Simulation summary

crystal	system	method	remark	result
bare tetragonal SrTiO3(001), SrO-ended	ordered monolayer of the sulfonic acid C6H6O3S (R-SO3H → RSO3* + H*, R = phenyl, H* on a surface anion), 2.2 molecules/nm², 2 per cell	BEEF-vdW on rev-vdW-DF2 geometries	not checked against measurements	SAM formation energy per molecule vs the unfunctionalized surface and gas-phase precursor (negative if exothermic) -3.08 eV
bare (0001)-oriented titanium surface	ordered monolayer of the amine C4H11N (R-NH2 → RNH2*, R = butyl), 5.39 molecules/nm², 2 per cell	r2SCAN+rVV10 on rev-vdW-DF2 geometries	not checked against measurements; r2SCAN+rVV10's magnetism here may be an artefact; without spin, though the layer may be magnetic	SAM formation energy per molecule vs the unfunctionalized surface and gas-phase precursor (negative if exothermic) -1.35 eV
bare (111)-oriented palladium surface	ordered monolayer of the amine C4H11N (R-NH2 → RNH2*, R = butyl), 3.81 molecules/nm², 1 per cell	rev-vdW-DF2	not checked against measurements; r2SCAN+rVV10's magnetism here may be an artefact	SAM formation energy per molecule vs the unfunctionalized surface and gas-phase precursor (negative if exothermic) -1.25 eV; reaction energy per unit area relative to the uncoated surface and gas-phase molecules (negative = favorable) -4.8 eV/nm²; surface work function prior to functionalisation 5.60 eV
bare rutile TiO2(110)	ordered monolayer of the carboxylic acid C7H6O2 (R-COOH → RCOO* + H*, R = phenyl, H* on a surface anion), 2.61 molecules/nm², 1 per cell	BEEF-vdW on rev-vdW-DF2 geometries	not checked against measurements; sensitive to the slab's thickness	SAM formation energy per molecule vs the unfunctionalized surface and gas-phase precursor (negative if exothermic) -1.45 eV
hydroxylated wurtzite ZnO(0001), with 5.6 bridging OH per nm²	ordered monolayer of the aminosilane C10H17NSi (O-H* + R-SiMe2(NMe2) → O-SiMe2R* + HNMe2, R = phenyl), 2.22 molecules per nm², 2 per cell	r2SCAN+rVV10 on rev-vdW-DF2 geometries	not checked against measurements; the polar slab has an unscreened field	SAM formation energy per molecule vs the unfunctionalized surface and gas-phase precursor (negative if exothermic) -1.31 eV
bare (0001)-oriented rhenium surface	ordered monolayer of the phosphonic acid C6H7O3P (R-PO(OH)2 → RPO3H* + ½ H2, R = phenyl), 3.81 molecules/nm², 2 per cell	r2SCAN+rVV10 on rev-vdW-DF2 geometries	not checked against measurements	SAM formation energy per molecule vs the unfunctionalized surface and gas-phase precursor (negative if exothermic) -2.85 eV; surface work function prior to functionalisation 5.18 eV
unfunctionalized GaN(10-10)	ordered monolayer of the sulfonic acid C10H5F17O3S (R-SO3H → RSO3* + H*, R = 1H,1H,2H,2H-perfluorodecyl, H* on a surface anion), 2.03 molecules/nm², 1 per cell	r2SCAN+rVV10 on rev-vdW-DF2 geometries	not checked against measurements	SAM formation energy per molecule vs the unfunctionalized surface and gas-phase precursor (negative if exothermic) -4.98 eV
bare (111)-oriented iridium surface	ordered monolayer of the alcohol C4H10O (R-OH → RO* + ½ H2, R = butyl), 5.24 molecules/nm², 1 per cell	rev-vdW-DF2	not checked against measurements; a thicker slab probably binds a little more strongly	SAM formation energy per molecule vs the unfunctionalized surface and gas-phase precursor (negative if exothermic) -0.30 eV; reaction energy per unit area relative to the uncoated surface and gas-phase molecules (negative = favorable) -1.6 eV/nm²
unfunctionalized RuAl(110)	ordered monolayer of the carboxylic acid C12H24O2 (R-COOH → RCOO* + ½ H2, R = undecyl), 3.99 molecules/nm², 1 per cell	r2SCAN+rVV10 on rev-vdW-DF2 geometries	not checked against measurements; r2SCAN+rVV10's magnetism here may be an artefact	SAM formation energy per molecule vs the unfunctionalized surface and gas-phase precursor (negative if exothermic) -2.20 eV; surface work function prior to functionalisation 4.80 eV
pristine (001) surface of β-Mo2N	ordered monolayer of the thiol C8H18S (R-SH → RS* + ½ H2, R = octyl), 5.54 molecules/nm², 1 per cell	optB88-vdW on rev-vdW-DF2 geometries	not checked against measurements; r2SCAN+rVV10's magnetism here may be an artefact; the uncoated surface has a lower, rebuilt form	SAM formation energy per molecule vs the unfunctionalized surface and gas-phase precursor (negative if exothermic) -2.82 eV
bare RuO2(110)	ordered monolayer of the carboxylic acid C19H38O2 (R-COOH → RCOO* + H*, R = octadecyl, H* on a surface anion), 5.1 molecules per nm², 2 per cell	BEEF-vdW on rev-vdW-DF2 geometries	not checked against measurements; r2SCAN+rVV10's magnetism here may be an artefact; not every molecule is bonded to the surface; protons moved, so the layer isn't quite the equation's product; without spin, though the layer may be magnetic	SAM formation energy per molecule vs the unfunctionalized surface and gas-phase precursor (negative if exothermic) -2.10 eV
bare rutile SnO2(110)	ordered monolayer of the phosphonic acid C10H6F17O3P (R-PO(OH)2 → RPO3H* + H*, R = 1H,1H,2H,2H-perfluorodecyl, H* on a surface anion), 3.11 molecules/nm², 2 per cell	optB88-vdW on rev-vdW-DF2 geometries	not checked against measurements; sensitive to the slab's thickness; a proton has passed between the heads, so the equation gives their average form	SAM formation energy per molecule vs the unfunctionalized surface and gas-phase precursor (negative if exothermic) -4.34 eV
bare Al(111)	ordered monolayer of the alkyne C14H26 (R-C≡CH → RCC* + ½ H2, R = dodecyl), 4.84 molecules per nm², 1 per cell	r2SCAN+rVV10 on rev-vdW-DF2 geometries	not checked against measurements; a thicker slab binds a little more weakly	SAM formation energy per molecule vs the unfunctionalized surface and gas-phase precursor (negative if exothermic) -1.39 eV
bare (110)-oriented tantalum surface	ordered monolayer of the amine C6H7N (R-NH2 → RNH2*, R = phenyl), 5.21 molecules/nm², 2 per cell	BEEF-vdW on rev-vdW-DF2 geometries	not checked against measurements; not every molecule is bonded to the surface	SAM formation energy per molecule vs the unfunctionalized surface and gas-phase precursor (negative if exothermic) -0.60 eV
Si(111), with one OH on each top Si atom	ordered monolayer of the aminosilane C10H17NSi (O-H* + R-SiMe2(NMe2) → O-SiMe2R* + HNMe2, R = phenyl), 3.13 molecules/nm², 2 per cell	r2SCAN+rVV10 on rev-vdW-DF2 geometries	not checked against measurements; includes a rearrangement of the surface	SAM formation energy per molecule vs the unfunctionalized surface and gas-phase precursor (negative if exothermic) -0.70 eV
bare (110)-oriented tungsten surface	ordered monolayer of the carboxylic acid C8H8O2 (R-COOH → RCOO* + ½ H2, R = benzyl), 4.72 molecules/nm², 2 per cell	rev-vdW-DF2	not checked against measurements; a carboxylate has bent over, and binds through its carbon too	SAM formation energy per molecule vs the unfunctionalized surface and gas-phase precursor (negative if exothermic) -2.61 eV; reaction energy per unit area relative to the uncoated surface and gas-phase molecules (negative = favorable) -12.3 eV/nm²
bare (111)-oriented platinum surface	ordered monolayer of the thiol C7H8S (R-SH → RS* + ½ H2, R = benzyl), 3.75 molecules/nm², 1 per cell	optB88-vdW on rev-vdW-DF2 geometries	not checked against measurements	SAM formation energy per molecule vs the unfunctionalized surface and gas-phase precursor (negative if exothermic) -2.03 eV
4H-SiC(0001) with one OH on every top-layer Si atom	ordered monolayer of the silanetriol C11H24O3Si (O-H* + R-Si(OH)3 → O-Si(OH)2R* + H2O, R = undec-10-enyl), 3.49 molecules/nm², 2 per cell	BEEF-vdW on rev-vdW-DF2 geometries	not checked against measurements; on the hexagonally stacked one of this polytype's two terraces; the silanes aren't cross-linked	SAM formation energy per molecule vs the unfunctionalized surface and gas-phase precursor (negative if exothermic) -0.74 eV
bare monoclinic HfO2(001)	ordered monolayer of the carboxylic acid C12H22O2 (R-COOH → RCOO* + H*, R = undec-10-enyl, H* on a surface anion), 2.53 molecules per nm², 2 per cell	r2SCAN+rVV10 on rev-vdW-DF2 geometries	not checked against measurements; the surface may rebuild to a lower form; includes a rearrangement of the surface	SAM formation energy per molecule vs the unfunctionalized surface and gas-phase precursor (negative if exothermic) -3.63 eV
bare (111)-oriented rhodium surface	ordered monolayer of the carboxylic acid C11H5F17O2 (R-COOH → RCOO* + ½ H2, R = 1H,1H,2H,2H-perfluorodecyl), 2.68 molecules/nm², 1 per cell	optB88-vdW on rev-vdW-DF2 geometries	not checked against measurements	SAM formation energy per molecule vs the unfunctionalized surface and gas-phase precursor (negative if exothermic) -2.10 eV
unfunctionalized AlN(10-10)	ordered monolayer of the thiol C6HF5S (R-SH → RS* + H*, R = pentafluorophenyl, H* on a surface anion), 2.59 molecules/nm², 2 per cell	rev-vdW-DF2	not checked against measurements	SAM formation energy per molecule vs the unfunctionalized surface and gas-phase precursor (negative if exothermic) -3.52 eV; reaction energy per unit area relative to the uncoated surface and gas-phase molecules (negative = favorable) -9.1 eV/nm²
bare TiN(100)	ordered monolayer of the sulfonic acid C6H6O3S (R-SO3H → RSO3* + ½ H2, R = phenyl), 3.74 molecules per nm², 1 per cell	r2SCAN+rVV10 on rev-vdW-DF2 geometries	not checked against measurements	SAM formation energy per molecule vs the unfunctionalized surface and gas-phase precursor (negative if exothermic) -3.17 eV; surface work function prior to functionalisation 2.80 eV
bare NiAl(110)	ordered monolayer of the thiol C10H5F17S (R-SH → RS* + ½ H2, R = 1H,1H,2H,2H-perfluorodecyl), 3.46 molecules per nm², 2 per cell	rev-vdW-DF2	not checked against measurements	SAM formation energy per molecule vs the unfunctionalized surface and gas-phase precursor (negative if exothermic) -1.76 eV; reaction energy per unit area relative to the uncoated surface and gas-phase molecules (negative = favorable) -6.1 eV/nm²; surface work function prior to functionalisation 4.92 eV
bare CoSi2(111), ending in a Si-Co-Si trilayer	ordered monolayer of the amine C10H6F17N (R-NH2 → RNH2*, R = 1H,1H,2H,2H-perfluorodecyl), 2.73 molecules/nm², 1 per cell	rev-vdW-DF2	not checked against measurements	SAM formation energy per molecule vs the unfunctionalized surface and gas-phase precursor (negative if exothermic) -1.60 eV; reaction energy per unit area relative to the uncoated surface and gas-phase molecules (negative = favorable) -4.4 eV/nm²; surface work function prior to functionalisation 5.31 eV